Simulation summary

ordered Sc0.5In0.5N (#12) | DFT-PBE (remark: doubtful) | me*: 0.22 m₀
WSeS, atomically thin sheet, uniaxially strained by +2.25% along a shortest lattice vector | GFN1-xTB (tight binding) | me*: 0.41 m₀
B2O3 (#167), +2% equibiaxial strain in (0001) | r²SCAN+rVV10 | me*: 0.64 m₀
SnPbGeSi3N8 (#6), +2% equibiaxial strain in (001) | DFT-PBE | me*: 0.32 m₀
K2SeBr6 (#225), +1% [111] uniaxial strain | PBE+D3 (remark: doubtful) | me*: 0.35 m₀
ZnSiN2 (#160), at 15 gigapascals | DFT (LDA) | me*: 0.45 m₀
K3BiSbCl9 (P3m1) | RPBE | me*: 0.94 m₀
K2TaVO6 (P4/mmm) | SCAN (remark: doubtful: the gap is so narrow that the bands may be inverted) | me*: 0.36 m₀
PbO, atomically thin sheet, +1.2% in-plane uniaxial strain perpendicular to the shortest lattice vector | DFT-PBE | me*: 0.43 m₀
CsHgAs3O6 (#146), +2% (0001) biaxial strain, out-of-plane dimension fixed | DFT (r2SCAN) (remark: doubtful) | me*: 1.15 m₀
NaCuCl2 (#166), fixed NaCuBr2 cell | r²SCAN+rVV10 | me*: 0.36 m₀
GeSi2N4 (#6), +2.4% (100) biaxial strain, out-of-plane dimension fixed | GFN1-xTB (tight binding) | me*: 0.83 m₀
Mo2SSe3 (P3m1) | GFN1-xTB (tight binding) (remark: doubtful: it relaxed to a cell whose proportions differ from the given one's by over 8%) | me*: 0.90 m₀
ZrGeO4 (#150), at 0.5 gigapascals | DFT (r2SCAN) | me*: 0.64 m₀
Bi5Sb3Se12 (#6), strained +5.4% in shear between [100] and [010] | PBE+D3(BJ) (remark: doubtful: the k-points may have missed a band edge, or a crossing of bands) | me*: 0.59 m₀
ordered Hf0.75Ti0.25O2 (#115) | DFT-PBEsol | me*: 1.24 m₀
Ga2Al2P3As (Pm), +3.6% biaxial strain in the (100) plane, other dimensions held | PBE+D3(BJ) | me*: 0.10 m₀
Mg2GeSiO6 (Cc), +3.6% uniaxial strain along [010] | DFT-PBEsol | me*: 0.43 m₀
GeSi3O8 (C2/m), -1% biaxial strain in the (100) plane | DFT-PBEsol | me*: 0.46 m₀
ordered GaTe0.5Se0.5 (#187) | r²SCAN+D3(BJ) | me*: 0.13 m₀
TiO2-II (#60), -1.5% equibiaxial strain in (100) | GFN1-xTB (tight binding) (remark: doubtful: the result may have an error that comes from the set-up or the analysis) | me*: 2.63 m₀ [expt.: unstrained TiO2 (anatase, I41/amd): electron mass = 1 m_e (approximate)]
ordered Ba0.5Sr0.5ZrO3 (#123) | DFT (r2SCAN) | me*: 0.52 m₀
VCoSi (#216) | DFT (r2SCAN) | me*: 0.40 m₀
PbGeO2 (P4mm) | LAK | me*: 0.31 m₀
Ga4PAs3 (I-42m), -4.5% biaxial strain in the (001) plane, other dimensions held | DFT-PBE (remark: doubtful) | me*: 0.37 m₀ [expt.: GaP0.25As0.75 (alloy, F-43m): electron mass = 0.15 m_e (5.7e+18 carriers per cm³, 300 K, n-type, reflectivity and Faraday rotation)]
monoclinic InSe | PBE+D3(BJ) | me*: 0.20 m₀ [expt.: InSe (phase not stated): electron mass = 0.143 m_e]
Li2BaTa2O7 (I4/mmm), -0.75% uniaxial strain along [110] | DFT (r2SCAN) | me*: 0.45 m₀
ordered Al0.75Ga0.25N (#156) | DFT-PBE | me*: 0.28 m₀
Si2GeO6 (#5), +2.25% equibiaxial strain in (001) | revPBE+D3(BJ) | me*: 0.57 m₀
TaNb2VO10 (#6), at 1.5 gigapascals | DFT (r2SCAN) (remark: doubtful) | me*: 2.61 m₀
TaSbO5 (#10) | DFT (r2SCAN) | me*: 0.43 m₀
SnGe2N4 (#74), -1% equibiaxial strain in (001) | DFT (LDA) | me*: 0.17 m₀